First-principles data

According to HSE06, the (11-20) surface of Sc4InBiN2 (P-6m2) (8.2 Å film) (remark: doubtful: it includes the strain energy of another functional's geometry) has a surface energy of 1.2 J/m2. According to PBEsol, the v_{P}^0 defect (9-fold site) in hexagonal V6HfP4 (P-6m2) (33-atom cell, from the pure elements) has a defect formation energy of 4.1 eV.